Simulation summary

compound; symmetry; system; theory; remark; result
N3Nb4; I4/mmm, #139; nitrogen-site cadmium (CdN), lowest-energy inequivalent site; optB86b-vdW on r2SCAN geometries; not checked against measurements; solution energy of Cd relative to bulk Cd and N2 9.49 eV
a single W adatom on two layers of pseudomorphic Ru on Pt(111); -; -; r2SCAN+rVV10; "not checked against measurements; the program warned about an electronic state; the added element's arrangement is assumed"; minimum activation energy for surface diffusion by hopping 0.656 eV
InAlP2 (P-4m2) with Cd on 3.12% of the Al sites (3.4×10²⁰ cm⁻³); -; ordered alloy, periodic array of neutral dopants, at the undoped r2SCAN lattice, no spin-orbit coupling; TASK on r2SCAN geometries; "the same calculation in HSE06 missed its lab check; the band edge that is followed isn't the host's outermost in this method"; calculated Eg(doped) − Eg(undoped), taken between host-like band edges -0.039 eV
m-O2Zr; -; zirconium-site gallium paired with oxygen-site chlorine (GaZr–ClO), charge +1, spin 1/2, on the O site with 3 Zr at a mean 2.09 Å, about C1 symmetry, nucleus: Cl with 1 Ga at 2.34 Å and 2 Zr at 2.50 to 2.62 Å, part of the defect, 2.87 Å from the atom with the most spin; r2SCAN on HSE06 geometries; this charge is never the stable one; "³⁵Cl quadrupole coupling constant -16.6 MHz; spin density integrated over the atom's Voronoi cell 0.018 electrons"
Ag at the Σ3 (112)[1-10] coherent twin boundary in bcc W; -; on W sites, solute coverage 1.36 atoms/nm²; PBEsol + Landauer transport; "the same calculation in r2SCAN missed its lab check on pure metals' clean boundaries; the functionals differ widely on the added resistance; may not be converged"; "solute-induced increase in specific grain boundary resistance 0.117 fΩ m²; RA product 1.08 fΩ m²; electron reflection coefficient R (mean) 49.9 %; area-normalized Landauer conductance 0.4619 ×10¹⁵ S/m²"
amorphous Ga-Zn oxide (Ga:Zn = 5:1); -; "O atom (bonded to 2 Ga and 1 Zn; to 3 Ga and 1 Zn without the defect; 3.84 Å from the defect) at an O vacancy with one H 2.8 Å away (charge -1; as H on metal; the missing O was bonded to 3 Ga; the metals nearest to the vacant site are Ga at 1.5 Å, Ga at 1.6 Å, Ga at 2.3 Å, Ga at 2.9 Å and Ga at 3.1 Å)"; r2SCAN; "not checked against measurements; a learned potential made the glass; metals trap two of the electrons; without the cell's charged background, about 0.2 eV higher per unit of positive charge; with the core hole its sign may differ"; "ΔEB(O 1s, initial state) with respect to the pristine-film O average -0.14 eV; O 1s binding energy shift in the initial-state approximation, relative to the same atom without the defect -0.30 eV"
Lu-substituted polar orthorhombic Hf0.5Zr0.5O2 with Lu on 6.25% of cation sites and 1.56% of the O sites vacant to compensate it; -; (001) thin film, in-plane biaxial strain -2%, one Hf15Zr15Lu2O63 quasirandom supercell, homogeneous ferroelectric switching along the Pbcm path in which O²⁻ penetrates the cation planes; HSE06 on r2SCAN+rVV10 geometries; -; calculated bandgap (at the transition state) 4.62 eV
gaseous Ga(NH2)(NHtBu)2⁻; -; doublet, anion of: amidobis(tert-butylamido)gallium; ωB97X-D3(BJ); the ion is at best metastable; "length of the shortest bond between central Ga and ligand N 1.932 angstrom; largest Ga–N separation between centre and ligand 1.944 angstrom; smallest nitrogen–gallium–nitrogen angle 103 deg; max. bond angle N-Ga-N 114 deg"
N dangling bond (backed by two Si) with Se in place of the N near the interface of SiO2 on Si3N4; -; at a depth of 4.4 Å in amorphous Si3N4 from interface 1; r2SCAN; "one site in one model; shallow levels aren't counted"; "stable charge state q at EF = EV (amorphous Si3N4) 1 e; charge state of lowest formation energy at the conduction band minimum of amorphous Si3N4 0.00 e"
Si22C22O33H66 model of organosilicate glass (SiCOH) with a methyl-to-silicon ratio of 1; -; one Cl2 molecule, most favorable site in one cell, center to nearest glass atom 2.2 Å before insertion, shortest contact after insertion 2.58 Å for Cl–O; r2SCAN+rVV10; "not checked against measurements; the glass is a bond-switching model; for the intact gas, which may also react with the glass"; "dissolution energy (referenced to the free gas, negative if favorable) -0.44 eV; ZPE correction to the solution energy 0.03 eV"
an intermediate of the gas-phase ligand exchange Ni(CH2CHCH2)Cp + SiH2I2 → NiCpI + SiH2ICH2CHCH2; -; singlet, whose only reacting bonds are the old Ni-C and the new Ni-I; ωB97X-D3(BJ); -; "silicon–carbon distance for the bond that the reaction forms 2.74 angstrom; MBO(Si–C) for the bond formed during the reaction 0.12"
Er-substituted polar orthorhombic Hf0.5Zr0.5O2 with Er on 6.25% of cation sites and 1.56% of the O sites vacant to compensate it; -; epitaxially strained to the (111) plane of the polar phase at +2% biaxial strain, in its own lowest-energy orientation, single Hf15Zr15Er2O63 SQS; r2SCAN+rVV10; -; "Bader charge of Er (average) 2.21 e; Bader charge of Hf (average) 2.73 e; Bader charge of Zr (average) 2.69 e; Bader charge of O (average) -1.36 e"
IrSi; Pnma, #62; interstitial beryllium atom (Be_i); optB86b-vdW on r2SCAN geometries; not checked against measurements; E_sol(Be) vs. bulk Be -0.12 eV
amorphous form of Ga2O3; -; "O atom (bonded to 2 Ga; 2.00 Å from the defect) at interstitial H (charge -1; as a hydroxyl; nearest metals Ga at 2.4 Å, Ga at 2.6 Å, Ga at 3.0 Å, Ga at 3.4 Å and Ga at 3.4 Å)"; LAK on r2SCAN geometries; "such values missed their lab check; a learned potential made the glass; metals trap two of the electrons; includes a lasting rearrangement of the glass"; NQCC C_Q for ¹⁷O 4.71 MHz
non-crystalline Ga-Zn oxide of metal composition Ga:Zn = 1:1; -; "O atom (bonded to 2 Ga and 1 Zn; to 1 Ga and 2 Zn without the defect; 1.91 Å from the defect) at an O vacancy (charge +2; the missing O was bonded to 3 Ga; nearest metals Ga at 1.8 Å, Ga at 2.2 Å, Ga at 2.5 Å, Zn at 2.9 Å and Zn at 3.8 Å)"; r2SCAN; "not checked against measurements; a learned potential made the glass; includes a lasting rearrangement of the glass; without the cell's charged background, about 0.2 eV higher per unit of positive charge; with the core hole its sign may differ"; "ΔEB(O 1s, initial state) with respect to the pristine-film O average 0.28 eV; O 1s binding energy shift in the initial-state approximation, relative to the same atom without the defect 0.58 eV"
CW; P-6m2, #187; yttrium diffusing by the vacancy mechanism, on the W sublattice, in a pair with one W vacancy; optB86b-vdW on r2SCAN geometries; "the same calculation in r2SCAN missed its lab check; may not be converged with the cell's size"; activation energy for diffusion with a frozen-in vacancy concentration 2.90 eV
metal-insulator-metal stack (amorphous Al2O3, TiN(001) electrodes, O excess of 5.2 atoms/nm²); -; "O atom (bonded to 3 Al at 1.73 to 1.90 Å; 2.8 Å from the defect's centre; 3.5 Å into the amorphous Al2O3 from the electrode's outer plane) at interstitial O (1.7 Å into the amorphous Al2O3 from the electrode's outer plane) in a stack"; PBEsol ΔSCF on r2SCAN geometries; "atoms' shifts narrowly missed their lab check; one small model of the interface; the stack has a lower, rebuilt form; includes a wider rearrangement of the stack; atoms move off their sites; the shift's zero is unsure by a few tenths of an eV"; "ΔBE(O 1s) vs. the defect-free a-Al2O3 average at 3–5.5 Å from the metal -0.23 eV; initial-state O 1s binding-energy shift with respect to the mean peak position 3–5.5 Å from the metal in amorphous Al2O3 without the defect -0.21 eV; total minus initial-state O 1s binding-energy shift, both referenced to the average 3–5.5 Å from the metal in amorphous Al2O3 without the defect -0.02 eV"
gas-phase ligand-exchange reaction ReCl5 + AlI3 → ReCl4I + AlClI2; -; -; CCSD(T)//ωB97X-D3(BJ); "not checked against measurements; strong spin-orbit coupling is left out"; reaction enthalpy ΔHr (298 K) -32.1 kJ mol⁻¹
the aqueous equilibrium [Sr(C6H5O2)(H2O)7]⁺ ⇌ [Sr(C6H4O2)(H2O)6] + H2O + H⁺; -; ligand, in any protonation state: catecholate; ωB97M-V/C-PCM//B3LYP-D4 with no outer waters and a literature proton hydration energy; the same calculation in ωB97M-V/SMD missed its lab check; −log₁₀ Ka (T = 25 °C) 9.3
h-BN; P63/mmc; N on B's site next to Si on B's site, at the measured lattice, charge +1, atom: B with 3 N at 1.42 to 1.54 Å, 2.7 Å from the defect; HSE06 ΔSCF on r2SCAN geometries; such values missed their lab check, which had only other elements; B 1s core-level shift relative to the perfect crystal 1.57 eV
reaction Cu(hfac)(cod)* → Cu(CF3C(O)CC(CF3)O)(cod)* + H* on Al-terminated θ-CuAl2(001) precovered with 1.6 CH3CH(CH2)CH3 per nm²; -; 1.83 nm² cell, cod: 1,5-cyclooctadiene, hfac: hexafluoroacetylacetonate; harmonic transition-state theory on rev-vdW-DF2; "this method missed its lab check on clean surfaces' barriers; the layer has a lower arrangement that the search missed; the layer rearranges into a lower form than its reference; may be too fast, as any rise to the separated fragments isn't counted"; common logarithm of the reaction probability per surface collision from the gas phase at 300 °C, layer blocking not included 0.0
In2S3 bilayer of the α-In2Se3 type, fourfold side down over fourfold side up, going from AcBbA BcCaB to AcBbA CaAbC stacking by sliding; -; compressive normal stress of 4 GPa across the layers, letters run bottom to top, capital letters denote anions; LDA; "not checked against measurements; a layer's own planes slip at some shifts, so it may keep its form only by symmetry"; "lattice constant (fixed at the monolayer value) 3.824 angstrom; change in electrostatic potential difference across the slab (vacuum above minus vacuum below) -34.5 mV; switchable 2D polarisation (half the magnitude of the change in vertical dipole per unit area) 0.153 pC/m"
Ge; -; platinum at a substitutional site (PtGe), global-minimum configuration found for each charge state; HSE06; the spin is unsure; "lowest of the three principal elastic dipole components, charge -1, Fermi level pinned to the VBM (positive = lattice dilation) -6.5 eV; median eigenvalue of Pij for q = -1 and EF = Ev (positive = lattice expansion) -1.4 eV; most positive principal value of the elastic dipole tensor for charge state -1, Fermi level pinned at the VBM (positive for an expansive defect) 7.2 eV"
bare C54-TiSi2(001); -; "surface Ti atom (bonded to 6 Si, and to C of the adsorbate; 0.1 Å above the adsorbate-free surface's top heavy atom) beside reacted Mo(CO)6 (split into C6MoO5 (on Si and Ti) and O (on Si and Ti)), coverage 0.64 per nm²"; RPBE ΔSCF on r2SCAN+rVV10 geometries; "its lab check passed, but had no case like this; the thin slab distorts; the surface is metastable, as it has a lower form; other products may be lower"; Ti 2p3/2 relative binding energy (substrate line set to zero) 0.65 eV
the reaction Ti(N(CH3)2)2Cl2* + H* → Ti(N(CH3)2)2Cl* + HCl* on Al-terminated Al3Ti(110) precovered with 17.1 H per nm²; -; 1.4 nm² cell; harmonic transition-state theory on r2SCAN+rVV10//rev-vdW-DF2; "the same calculation in rev-vdW-DF2 missed its lab check on clean surfaces' barriers; the layer rearranges into a higher form than its reference, and a lower one may exist; the search may have missed a lower arrangement of the layer; only an estimate, as no saddle converged; may be too fast, as any rise to the separated fragments isn't counted"; "log10 of the forward rate constant in s⁻¹ at 200 °C, per site at unit coverages -13.3; log10 of the forward rate constant in s⁻¹ at 300 °C, per site at unit coverages -8.6; log10 of the forward rate constant in s⁻¹ at 400 °C, per site at unit coverages -5.3"
gas-phase ligand-exchange reaction SiHCl3 + Ga(CH3)3 → SiHCl2CH3 + Ga(CH3)2Cl; -; -; PW6B95-D3(BJ)//ωB97X-D3(BJ); not checked against measurements; ΔH‡ (298 K, singlet path, vs. separated reactants) 84.2 kJ mol⁻¹
non-crystalline In-Zn oxide of metal composition In:Zn = 2:1; -; "O atom (bonded to 2 In and 1 Zn; 2.66 Å from the defect) at interstitial H (charge +1; as a hydroxyl; nearest metals In at 2.6 Å, In at 2.6 Å, In at 2.6 Å, In at 2.7 Å and Zn at 2.8 Å)"; r2SCAN; "such values missed their lab check; a learned potential made the glass; includes a lasting rearrangement of the glass"; "NQCC C_Q for ¹⁷O 5.21 MHz; quadrupolar asymmetry 0.52"
GaN; -; gallium-site manganese paired with nitrogen-site arsenic (MnGa–AsN), charge +1, spin 3/2, about Cs symmetry, nucleus: Ga with 4 N at 1.94 to 1.99 Å, 3.19 Å from the atom with the most spin, mean of 2 alike; r2SCAN on HSE06 geometries; -; "e²qQ/h for ⁶⁹Ga 11.5 MHz; spin density integrated over the atom's Voronoi cell 0.004 electrons"
Ir(111) (clean); -; "band of the bend of CH bonded to two C, Ir and Pt (mixed with the bend of CH bonded to two C and Pt; twist of CH2 bonded to C and Ir; the 2nd highest in wavenumber of 5 such; one mode per cell) at the reacting site after the step Pt(MeCp)Me3 → C9H15Pt* + H* (Pt(MeCp)Me3 dissociates at a C-H bond of the ring's methyl), 1.0 nm² surface cell"; PBEsol; "not checked against measurements; the product may have lower forms"; per-cell infrared absorption intensity for light polarized normal to the surface 0.0 km/mol
gas-phase dissociative electron attachment e⁻ + Cu(acac)(py) → Cu(py)⁻ (as loosely held pieces) + acac; -; acac: acetylacetonato, py: pyridine; B2GP-PLYP-D3(BJ)//ωB97X-D3(BJ); not checked against measurements; thermochemical threshold Eth(0 K) 3.54 eV
bare Mo(110); -; band of the rock of CH2 bonded to C and three Mo (one mode per cell) at the reacting site after the step ZnEt2 → ZnEt* + Et*, 1.1 nm² cell; r2SCAN+rVV10; "such values missed their lab check in r2SCAN+rVV10; the product may have lower forms"; "harmonic wavenumber 645 1/cm; harmonic wavenumber after deuteration (H → D) 484 1/cm"
hydrogenated amorphous carbon (a-C:H) with 36% H (modelled as C96H54); -; reaction C-C + HBr → C-Br + H-C of one molecule with one C-C bond, at one 1.58 Å bond picked as typical, with the attacked C bonded to 2 H and 2 C, and the leaving C to 1 H and 3 C at angles of 101°, 106° and 113° to the bond; r2SCAN+rVV10; "this method missed its lab check on reaction energies; the glass is a bond-switching model"; "ΔG_rxn (25 °C, each gas at 1 bar) 0.51 eV; ΔG_rxn (400 °C, each gas at 1 bar) 1.11 eV; ΔG_rxn (900 °C, each gas at 1 bar) 1.89 eV"